Simulation summary

We ran r2SCAN+D3(BJ) on ZrNb2ReS8 (P3m1) and found that its density of states within about 0.4 eV of the Fermi level is 0.560 states/eV per atom.

When Sr₂LaFe₃O₉ (P3̄m1, No. 164) (-1% biaxial strain in the (0001) plane) is calculated with GGA-PBEsol, the density of states within about 0.4 eV of the Fermi level is 0.327 states/eV per atom, the spin polarisation near the Fermi level is -52.08 %, the largest spin moment on one atom is 2.665 μB, the energy relative to the unstrained cell is 2.699 meV/atom and the mean in-plane stress, positive in tension is -3.732 GPa. When unstrained Sr2LaFe3O9 (phase not stated) is measured, the ordered moment is 2.8 μB (for Fe, Fe5+ site, charge-ordered state, approximate, neutron diffraction).

We ran HSE06+D3(BJ) on Pt₂PdSe₆ (P3̄1c, No. 163) and found that its density of states within about 0.4 eV of the Fermi level is 0.209 states/eV per atom.

When Ta₁₂FeOs₃ (I4/mmm, No. 139) is calculated with GGA-PBEsol, the density of states within about 0.4 eV of the Fermi level is 0.574 states/eV per atom, the spin polarisation near the Fermi level is 10.57 % and the largest spin moment on one atom is 1.086 μB.

We ran LDA on WV2S2Se4 (P3m1) (no spin) and found that its density of states within about 0.4 eV of the Fermi level is 0.544 states/eV per atom.

When silver gallium ditelluride (AgGaTe₂) (Amm2, No. 38) (-0.8% uniaxial strain along [010]) is calculated with r²SCAN, the density of states within about 0.4 eV of the Fermi level is 0.239 states/eV per atom, the energy relative to the unstrained cell is 0.178 meV/atom and the uniaxial stress, positive in tension is -0.258 GPa.

We ran SCAN on RuIrO₄ (Pmn2₁, No. 31) (+2.4% biaxial strain in the (001) plane, other dimensions held) and found that its density of states within about 0.4 eV of the Fermi level is 0.485 states/eV per atom.

When samarium disulfide (SmS₂) (Pbcm, No. 57) is calculated with r2SCAN+D3(BJ), the density of states within about 0.4 eV of the Fermi level is 0.822 states/eV per atom, the spin polarisation near the Fermi level is 59.05 % and the largest spin moment on one atom is 4.964 μB.

We ran HSE12 on MoW₃Co₈ (P4̄m2, No. 115) and found that its density of states within about 0.4 eV of the Fermi level is 0.289 states/eV per atom, its spin polarisation near the Fermi level is -7.38 % and its largest spin moment on one atom is 2.235 μB.

We ran GGA-PBEsol on AgIn₈Bi₂ (C2/m, No. 12) (-2.4% biaxial strain in the (100) plane) and found that its density of states within about 0.4 eV of the Fermi level is 0.464 states/eV per atom and its mean in-plane stress, positive in tension is -0.153 GPa.

We ran GGA-PBEsol on VNiSi (Pnma, No. 62) (-3% biaxial strain in the (010) plane, other dimensions held) and found that its density of states within about 0.4 eV of the Fermi level is 0.776 states/eV per atom, its energy relative to the unstrained cell is 33.20 meV/atom and its mean in-plane stress, positive in tension is -16.03 GPa.

We ran BLYP on Zn₆Te₅Se (C2/m, No. 12) and found that its density of states within about 0.4 eV of the Fermi level is 0.445 states/eV per atom.